First-principles data

formula; case; method; remark; result
fluorinated β-Ga2O3(010), with 2.9 terminal F and 8.7 bridging F per nm²; band of the Ga-F stretch of F bonded to Ga (4 modes per cell), 1.4 nm² cell; r2SCAN+rVV10; noisy force constants; axial component of the bond's Cartesian interatomic force constant 23.2 eV/Å²
(10-10) face of AlN whose topmost Al atoms each carry one NH2 and whose topmost N atoms each carry one H; "band of the Al-N stretch of NH bonded to Al and Hf (mixed with the Hf-N stretch of NH bonded to Al and Hf; wag of NH2 bonded to Al and Hf; one mode per cell) at the reacting site after the step N-H* + HfCl4 → N-HfCl3* + HCl, 0.9 nm² cell"; r2SCAN+rVV10; "noisy force constants; the product may have lower forms"; "axial component of the bond's Cartesian interatomic force constant 13.8 eV/Å²; weight of the assigned motion in the band 25 %"